Simulation summary

According to hybrid DFT (HSE06), monoclinic NaCa4F10 (space group C2/m) has a calculated electronic band gap of 2.8 eV. At the DFT (r2SCAN) level, the 193Ir Mössbauer spectrum of CrCoIr6 (space group P4/mmm) shows a site-averaged isomer shift δIS (rel. to Ir metal) of 0.55 mm/s.